According to DFT-r2SCAN, an H atom (of a hydroxyl; nearest O at 0.980 and 1.97 Å; its O has Ga at 1.88 Å (which has 4 O), Zn at 2.02 Å (4 O)) at interstitial H (charge +1; as a hydroxyl; nearest metals Ga at 2.4 Å, Zn at 2.4 Å, Ga at 2.6 Å, Ga at 3.1 Å and Ga at 3.3 Å) in amorphous Ga-Zn oxide (Ga:Zn = 2:1) (remark: such values missed their lab check, which had only other elements; a learned potential made the glass) has a ²H NMR quadrupolar coupling parameter C_Q of 0.249 MHz and an EFG tensor asymmetry of 0.04. According to DFT-r2SCAN, an H atom (neighbours In at 1.79 Å (which has 4 O), In at 2.27 Å (6 O); nearest O at 2.51 and 2.53 Å) at interstitial H (charge -1; as H on metal; nearest metals In at 1.8 Å, In at 2.3 Å, Ga at 2.5 Å, In at 3.2 Å and Ga at 3.5 Å) in indium gallium oxide (amorphous, 2 In per 1 Ga) (remark: such values missed their lab check, which had only other elements; a learned potential made the glass; usually not the lowest form at this charge) has a ²H NMR quadrupolar coupling parameter C_Q of 0.046 MHz and an EFG tensor asymmetry of 0.33. At the LAK on r2SCAN geometries level, an H atom (of a hydroxyl; nearest O at 0.996 and 1.60 Å; its O has Ga at 1.87 Å (which has 4 O), In at 2.16 Å (5 O)) at interstitial H (charge +1; as a hydroxyl; nearest metals Ga at 2.3 Å, Ga at 2.5 Å, In at 2.7 Å, In at 2.8 Å and Ga at 3.3 Å) in indium gallium oxide (amorphous, 1 In per 1 Ga) (remark: such values missed their lab check, which had only other elements; a learned potential made the glass; includes a lasting rearrangement of the glass) shows a ²H NMR quadrupolar coupling parameter C_Q of 0.197 MHz and an EFG tensor asymmetry of 0.10. According to DFT-r2SCAN, an H atom (of a hydroxyl; nearest O at 0.984 and 1.82 Å; its O has Ga at 2.07 Å (which has 5 O), Ga at 2.23 Å (6 O), In at 2.26 Å (6 O)) at interstitial H (charge -1; as a hydroxyl; nearest metals Ga at 2.5 Å, In at 2.7 Å, Ga at 2.7 Å, In at 2.9 Å and Ga at 3.1 Å) in amorphous phase of In-Ga-Zn-O with 3:1:1 cation stoichiometry (remark: such values missed their lab check, which had only other elements; a learned potential made the glass; it may ionize in a larger cell; metals trap two of the electrons, and in HSE06 such forms are almost never as stable as charge +1; includes a lasting rearrangement of the glass) has a ²H NMR quadrupolar coupling parameter C_Q of 0.235 MHz and an EFG tensor asymmetry of 0.02. According to HSE06 on r2SCAN geometries, an H atom (of a hydroxyl; nearest O at 1.002 and 1.71 Å; its O has Zn at 1.90 Å (which has 4 O), Zn at 2.03 Å (4 O), In at 2.35 Å (5 O)) at interstitial H (charge +1; as a hydroxyl; nearest metals Zn at 2.5 Å, Zn at 2.5 Å, In at 2.7 Å, In at 3.0 Å and In at 3.0 Å) in amorphous In-Zn oxide (In:Zn = 1:1) (remark: such values missed their lab check, which had only other elements; a learned potential made the glass) has a ²H NMR quadrupolar coupling parameter C_Q of 0.188 MHz and an EFG tensor asymmetry of 0.01. According to HSE06 on r2SCAN geometries, an H atom (of a hydroxyl; nearest O at 0.982 and 1.96 Å; its O has Ga at 1.89 Å (which has 4 O), Ga at 1.92 Å (4 O)) at interstitial H (charge +1; as a hydroxyl; nearest metals Ga at 2.4 Å, Ga at 2.5 Å, Ga at 2.6 Å, Zn at 2.9 Å and Zn at 3.1 Å) in gallium zinc oxide (amorphous, 1 Ga per 1 Zn) (remark: such values missed their lab check, which had only other elements; a learned potential made the glass; includes a lasting rearrangement of the glass) has a ²H NMR quadrupolar coupling parameter C_Q of 0.243 MHz and an EFG tensor asymmetry of 0.08. At the HSE06 on r2SCAN geometries level, an H atom (of a hydroxyl; nearest O at 1.011 and 1.53 Å; its O has Ga at 1.88 Å (which has 4 O), Ga at 1.95 Å (5 O)) at interstitial H (charge +1; as a hydroxyl; nearest metals Ga at 2.3 Å, Ga at 2.5 Å, Ga at 2.5 Å, Ga at 2.9 Å and Zn at 3.0 Å) in amorphous phase of In-Ga-Zn-O with 2:3:1 cation stoichiometry (remark: such values missed their lab check, which had only other elements; a learned potential made the glass; includes a lasting rearrangement of the glass) shows a ²H NMR quadrupolar coupling parameter C_Q of 0.167 MHz and an EFG tensor asymmetry of 0.15. At the HSE06 on r2SCAN geometries level, an H atom (neighbours Ga at 1.54 Å (which has 3 O), In at 2.43 Å (3 O); nearest O at 2.62 and 2.68 Å) at an O vacancy holding one H (charge -1; as H on metal; the missing O was bonded to 1 In and 2 Ga; nearest metals In at 1.8 Å, Ga at 2.0 Å, Ga at 2.2 Å, Ga at 3.3 Å and Ga at 3.5 Å) in amorphous In-Ga oxide (In:Ga = 1:5) (remark: such values missed their lab check, which had only other elements; a learned potential made the glass; metals trap two of the electrons, and in HSE06 such forms are almost never as stable as charge +1) shows a ²H NMR quadrupolar coupling parameter C_Q of 0.081 MHz and an EFG tensor asymmetry of 0.11.